Calculated properties

- γ-vanadium dihydride: r2SCAN theoretical energy gap 0.00 eV
- IrSiS (P21/c): r2SCAN+rVV10 theoretical energy gap 0.13 eV